r2SCAN+rVV10 gives a free-standing (011) film of 8 cation layers cut from monoclinic (P21/c) ZrO2 (with 3 HF taken up on each face per 38 Å² cell) (remark: not checked against measurements; sensitive to the arrangement of H; the k-mesh can miss a band edge) an electron affinity measured from the bulk EC to the mean of the two surface vacuum levels of 3.70 eV. r2SCAN+rVV10 predicts that a freestanding HfO2 membrane with (100) faces and 7 cation layers, derived from the monoclinic P21/c polymorph (before adsorption) (remark: not checked against measurements; the k-mesh can miss a band edge) has a bulk-based electron affinity of the surface with the higher vacuum level of 3.37 eV and an electron affinity (EA) based on the bulk conduction band edge, on the side where the vacuum level is lower of 3.13 eV. one-shot HSE06 on r2SCAN+rVV10 orbitals and geometries predicts that a free-standing (111) film of 5 cation layers cut from monoclinic (P21/c) Hf0.5Zr0.5O2 (Hf and Zr in alternate planes, with 4 × (O added as a peroxide) on each face per 49 Å² cell) (remark: not checked against measurements; the k-mesh can miss a band edge) has a bulk-based electron affinity of the surface with the higher vacuum level of 3.68 eV and an electron affinity (EA) based on the bulk conduction band edge, on the side where the vacuum level is lower of 3.54 eV.